r2SCAN ΔSCF on r2SCAN+rVV10 geometries gives a surface Zn atom (bonded to 4 O; 1.3 Å below the adsorbate-free surface's top heavy atom; one of 3 alike) beside intact adsorbed SiHCl3 on hydroxylated (0001) surface of wurtzite ZnO with 5.6 bridging OH groups per nm² (coverage 0.92 per nm²) (remark: its lab check passed, but had no case like this; the slab has an unscreened polarization field; the slab's own field lowers the top's lines by roughly 0.2 eV against the substrate's; its calibration, in a metal, may not carry over; at best metastable, as a reacted form is lower; a bond of the surface opens) a Zn 2p3/2 BE (vs. E_vac of the adsorbate-free surface, one-point calibration to experiment) of 1024.70 eV.